Computed values

crystal; symmetry; functional; reflectance at 450 nm [%]; reflectance at 550 nm [%]; reflectance at 633 nm [%]; reflectance at 650 nm [%]
ScAuIn; P6_3/mmc; DFT (r2SCAN); 49; 56; 58; 58